Calculated properties

We ran r2SCAN on a neutral missing silicon atom in rhombohedral Sn2GeSi3N8 (R3m, No. 160) (28-atom cell) and found that its maximum site-projected spin moment is 0.606 μB.

We ran PBEsol+SOC on the (10-10) surface of CoO (P63mc) (7.0 Å film) (remark: not the ground state) and found that its maximum site-projected spin moment is 2.131 μB and its largest single-atom μ_orb (magnitude) is 0.130 μB.

When TiFe2Ga (Fm-3m) is calculated with r2SCAN (remark: doubtful: the cell may not be fully relaxed), the maximum site-projected spin moment is 2.103 μB.

We ran WC on La3FeAl2O9 (P-3m1) and found that its maximum site-projected spin moment is 3.895 μB.